Calculations on Zn_Hf defect near the interface between amorphous HfO<sub>2</sub> and the amorphous In<sub>3</sub>GaZn<sub>2</sub>O<sub>8</sub> beneath it (site in the amorphous HfO<sub>2</sub> film, 2.5 Å off interface 2, CN = 7 (O)) with HISS (remark: one site in one model; a metastable level in HSE06; includes a wider rearrangement of the stack; involves a charge at which the stack's own anions bond to each other; the same calculation in HSE06 missed its lab check) yield a transition level above valence band of amorphous In3GaZn2O8 (0/-1) of 2.79 eV.